First-principles data

ordered Hf0.5Zr0.5O2 (Pc), point defect Cr(Hf), polar orthorhombic phase, Hf and Zr in alternate (001) planes, charge -2, spin 2, about C1 symmetry, nucleus: Cr with 5 O at 2.05 to 2.28 Å, part of the defect and with the most spin
functional: PBEsol on HSE06 geometries
remark: transition-metal guests' couplings missed their lab check; the orbital term is left out, and may be large
isotropic ⁵³Cr hyperfine coupling a: 20.4 MHz
axial ⁵³Cr hyperfine coupling b (A∥ = a + 2b): -5.53 MHz